Calculated properties

* Al1 In2 Mg1 (space group I-4m2): GGA-PBEsol calculated band-gap energy 0.00 eV
* Ga1 N2 Sc1 (space group P-3m1), using the ScAlN2 cell parameters: HSE calculated band-gap energy 1.48 eV
* 2H-WSe2, -3% uniaxial strain parallel to [0001]: HSE06+D3(BJ) calculated band-gap energy 1.32 eV [expt.: unstrained WSe2 (P63/mmc): band gap = 1.2 eV (indirect)]
* Mg3 Se5 Zn2 (space group R-3m): SOGGA calculated band-gap energy 0.49 eV